Compound; Case; Functional; Remark; Result
OH-terminated amorphous HfO2 (6.7 OH nm⁻²); "reaction O-H* + MoO2Cl2 → O-MoO2Cl* + HCl at a full inhibitor layer of trimethoxy(propyl)silane (bound by Si(nPr)(OMe)3 + H* → SiC5H13O2* + CH4O; 2.5 per nm²), less one molecule per cell,, 1.19 nm² slab cell, gas phase at 10 Pa"; transition-state theory on HSE06-D3(BJ)//r2SCAN+rVV10; "not checked against measurements; an unconfirmed saddle; one patch of a glass that a learned potential made; the separated products may be too high; with estimated vibrations"; "log10 of net reaction events per site per second at 250 °C, disregarding competing reactions 4.2; log10 of net reaction events per site per second at 400 °C, disregarding competing reactions 4.2; log10 of net reaction events per site per second at 550 °C, disregarding competing reactions 4.1"
OH-terminated amorphous SiO2 (4.1 OH nm⁻²); reaction O-H* + benzaldehyde → O-(benzaldehyde·H)*, 1.45 nm² slab cell, gas phase at 10 Pa; transition-state theory on r2SCAN+rVV10; "this method missed its lab check on sticking probabilities; one patch of a glass that a learned potential made; the product can fall back, so it assumes a further step that takes 1 s; the slab has a lower form"; "log10 of net reaction events per site per second at 150 °C, disregarding competing reactions -6.3; log10 of net reaction events per site per second at 250 °C, disregarding competing reactions -7.5; log10 of net reaction events per site per second at 350 °C, disregarding competing reactions -8.7; log10 of net reaction events per site per second at 450 °C, disregarding competing reactions -9.6"
OH-terminated amorphous Al2O3 (7.2 OH nm⁻²); "reaction Mo(C6H6)2 → Mo(C6H6)* + C6H6 at a full inhibitor layer of acetylacetone (enol) (bound by Hacac + OH* → C5H7O2* + H2O; 3.6 per nm²), 1.11 nm² slab cell, gas phase at 10 Pa"; transition-state theory on optB88-vdW//r2SCAN+rVV10; "not checked against measurements; a higher saddle may lie on the way; a structure isn't fully relaxed; from a constrained structure, not a true saddle; one patch of a glass that a learned potential made; the slab has a lower form; with estimated vibrations"; "log10 of net reaction events per site per second at 150 °C, disregarding competing reactions -43.1; log10 of net reaction events per site per second at 250 °C, disregarding competing reactions -34.7; log10 of net reaction events per site per second at 350 °C, disregarding competing reactions -29.0"
clean W(110) surface; reaction MoF6 → MoF4* + F* + F* (in which further bonds part too), 1.13 nm² slab cell, gas phase at 10 Pa; transition-state theory on rev-vdW-DF2//r2SCAN+rVV10; "this method missed its lab check on sticking probabilities; a higher saddle may lie on the way; a structure isn't fully relaxed; its electronic state is in doubt; other bonds change too; the saddle may be that of another motion; with estimated vibrations"; "log10 of net reaction events per site per second at 150 °C, disregarding competing reactions 4.2; log10 of net reaction events per site per second at 250 °C, disregarding competing reactions 4.2; log10 of net reaction events per site per second at 350 °C, disregarding competing reactions 4.2; log10 of net reaction events per site per second at 450 °C, disregarding competing reactions 4.1"